[r2SCAN] RuIn₂K₂O₆ (No. 12): potassium 3p occupation number per atom = 5.9, centroid of the occupied K 3p PDOS (E_VBM = 0) = -13.84 eV, indium 5s occupation number per atom = 0.6, centroid of the occupied In 5s PDOS (E_VBM = 0) = -5.86 eV, indium 5p occupation number per atom = 0.7, centroid of the occupied In 5p PDOS (E_VBM = 0) = -4.61 eV
[r2SCAN] Pd12AlSb3 (P4/mmm): palladium 4d occupation number per atom = 9.4, normalized first moment of the occupied Pd 4d projected density of states about EF = -3.15 eV, aluminum 3p occupation number per atom = 1.9, normalized first moment of the occupied Al 3p projected density of states about EF = -4.18 eV, antimony 5s occupation number per atom = 1.6, normalized first moment of the occupied Sb 5s projected density of states about EF = -10.12 eV
[r2SCAN] Ba5RhAu2 (Pbam): barium 5p occupation number per atom = 6.0, normalized first moment of the occupied Ba 5p projected density of states about EF = -14.23 eV, rhodium 4d occupation number per atom = 9.1, normalized first moment of the occupied Rh 4d projected density of states about EF = -1.92 eV, gold 5d occupation number per atom = 9.9, normalized first moment of the occupied Au 5d projected density of states about EF = -4.56 eV
[r2SCAN] HfTi2Sn (Cmcm): tin 5p occupation number per atom = 3.2, normalized first moment of the occupied Sn 5p projected density of states about EF = -2.84 eV
[r2SCAN] InRhBa (No. 198): barium 5p occupation number per atom = 5.9, normalized first moment of the occupied Ba 5p projected density of states about EF = -13.79 eV, rhodium 4d occupation number per atom = 8.7, normalized first moment of the occupied Rh 4d projected density of states about EF = -1.81 eV, indium 5s occupation number per atom = 1.4, normalized first moment of the occupied In 5s projected density of states about EF = -5.60 eV
[r2SCAN+rVV10] Bi₂HfCa (No. 166): hafnium 5d occupation number per atom = 2.8, bismuth 6s occupation number per atom = 1.7, normalized first moment of the occupied Bi 6s projected density of states about EF = -11.06 eV, bismuth 6p occupation number per atom = 4.2, normalized first moment of the occupied Bi 6p projected density of states about EF = -2.55 eV
[r2SCAN] Al₈Ir₄V₃ (No. 221): vanadium 3d occupation number per atom = 4.1, normalized first moment of the occupied V 3d projected density of states about EF = -1.42 eV, iridium 5d occupation number per atom = 8.2, normalized first moment of the occupied Ir 5d projected density of states about EF = -3.09 eV, aluminum 3p occupation number per atom = 2.2, normalized first moment of the occupied Al 3p projected density of states about EF = -3.81 eV
[r2SCAN] ZnCu₃Sr₂As₄ (No. 115): copper 3d occupation number per atom = 9.8, normalized first moment of the occupied Cu 3d projected density of states about EF = -3.20 eV, zinc 3d occupation number per atom = 10, normalized first moment of the occupied Zn 3d projected density of states about EF = -7.98 eV, arsenic 4s occupation number per atom = 1.8, normalized first moment of the occupied As 4s projected density of states about EF = -11.30 eV
[r2SCAN] Sc3MgO (Cm): scandium 3d occupation number per atom = 1.9, normalized first moment of the occupied Sc 3d projected density of states about EF = -1.30 eV, oxygen 2p occupation number per atom = 5.0, normalized first moment of the occupied O 2p projected density of states about EF = -6.63 eV
[r2SCAN] zinc antimonate (No. 162): zinc 3d occupation number per atom = 10, centroid of the occupied Zn 3d PDOS (E_VBM = 0) = -3.93 eV, antimony 5s occupation number per atom = 0.7, centroid of the occupied Sb 5s PDOS (E_VBM = 0) = -7.92 eV, antimony 5p occupation number per atom = 1.0, centroid of the occupied Sb 5p PDOS (E_VBM = 0) = -4.43 eV
[r2SCAN+U] Ca2CrNbO6 (I4/m): chromium 3d occupation number per atom = 4.1, centroid of the occupied Cr 3d PDOS (E_VBM = 0) = -2.44 eV, niobium 4d occupation number per atom = 2.6, centroid of the occupied Nb 4d PDOS (E_VBM = 0) = -4.90 eV, oxygen 2p occupation number per atom = 5.1, centroid of the occupied O 2p PDOS (E_VBM = 0) = -3.37 eV
[r2SCAN+rVV10] C9H14N4O4 (P21): carbon 2p occupation number per atom = 2.6, centroid of the occupied C 2p PDOS (E_VBM = 0) = -5.17 eV, hydrogen 1s occupation number per atom = 0.6, centroid of the occupied H 1s PDOS (E_VBM = 0) = -5.34 eV, oxygen 2p occupation number per atom = 4.7, centroid of the occupied O 2p PDOS (E_VBM = 0) = -3.12 eV
[r2SCAN] K3Ag2PbF9 (P-3m1): lead 6p occupation number per atom = 0.7, normalized first moment of the occupied Pb 6p projected density of states about EF = -5.53 eV, fluorine 2p occupation number per atom = 5.7, normalized first moment of the occupied F 2p projected density of states about EF = -4.25 eV
[r2SCAN+rVV10] Al₂BiTe₄ (No. 126): bismuth 6s occupation number per atom = 2.0, centroid of the occupied Bi 6s PDOS (E_VBM = 0) = -10.43 eV, bismuth 6p occupation number per atom = 2.7, centroid of the occupied Bi 6p PDOS (E_VBM = 0) = -2.55 eV, aluminum 3p occupation number per atom = 1.8, tellurium 5s occupation number per atom = 1.7
[r2SCAN] AlGaAg₂ (No. 160): aluminum 3p occupation number per atom = 2.4, normalized first moment of the occupied Al 3p projected density of states about EF = -4.18 eV
[r2SCAN+rVV10] La₇SbP₅ (No. 63): lanthanum 5d occupation number per atom = 2.0, lanthanum 4f occupation number per atom = 0.1, normalized first moment of the occupied La 4f projected density of states about EF = -2.11 eV, antimony 5s occupation number per atom = 1.5, normalized first moment of the occupied Sb 5s projected density of states about EF = -9.21 eV, antimony 5p occupation number per atom = 3.8
[r2SCAN+rVV10] La₆Sb₃As₂Te (No. 12): lanthanum 5d occupation number per atom = 2.0, lanthanum 4f occupation number per atom = 0.2, normalized first moment of the occupied La 4f projected density of states about EF = -1.84 eV, antimony 5s occupation number per atom = 1.5, normalized first moment of the occupied Sb 5s projected density of states about EF = -8.90 eV, antimony 5p occupation number per atom = 3.7
[r2SCAN] RuAmSr₂O₆ (No. 14): oxygen 2p occupation number per atom = 4.9, normalized first moment of the occupied O 2p projected density of states about EF = -3.88 eV
[r2SCAN+rVV10] KGdMgSe3 (Cmcm): potassium 3p occupation number per atom = 6.0, centroid of the occupied K 3p PDOS (E_VBM = 0) = -13.12 eV, gadolinium 5d occupation number per atom = 1.9, gadolinium 4f occupation number per atom = 7.1, centroid of the occupied Gd 4f PDOS (E_VBM = 0) = -4.28 eV, selenium 4p occupation number per atom = 5.0
[r2SCAN] Fe₂MnLa₂ (No. 12): iron 3d occupation number per atom = 6.7, normalized first moment of the occupied Fe 3d projected density of states about EF = -2.39 eV
[r2SCAN] Pt₄Ni₃Cr₂ (No. 12): chromium 3d occupation number per atom = 5.0, normalized first moment of the occupied Cr 3d projected density of states about EF = -2.18 eV, nickel 3d occupation number per atom = 8.8, normalized first moment of the occupied Ni 3d projected density of states about EF = -1.75 eV, platinum 5d occupation number per atom = 8.9, normalized first moment of the occupied Pt 5d projected density of states about EF = -3.90 eV
[r2SCAN+rVV10] Cs2Sc7CCl18 (R-3): chlorine 3p occupation number per atom = 5.5, normalized first moment of the occupied Cl 3p projected density of states about EF = -4.95 eV
[r2SCAN] NiVNb (No. 74): niobium 4d occupation number per atom = 4.3, normalized first moment of the occupied Nb 4d projected density of states about EF = -2.04 eV, vanadium 3d occupation number per atom = 4.0, normalized first moment of the occupied V 3d projected density of states about EF = -1.83 eV, nickel 3d occupation number per atom = 8.7, normalized first moment of the occupied Ni 3d projected density of states about EF = -2.67 eV
[r2SCAN] WLa₂O₆ (No. 19): oxygen 2p occupation number per atom = 4.8, centroid of the occupied O 2p PDOS (E_VBM = 0) = -1.88 eV